| formula | system | method | remark | ΔE<sub>stack</sub> (reference: AbbA BcA) [meV per unit cell] | perpendicular distance between facing atomic planes of neighbouring layers [angstrom] |
|---|---|---|---|---|---|
| a bilayer of HfSSe (Se-Hf-S from the bottom) on GaSe in AbbA CaB stacking | sites lettered from the bottom, anions in capitals, strained to a common lattice | rev-vdW-DF2 | not checked against measurements; sensitive to the choice of valence shells | 11.95 | 3.206 |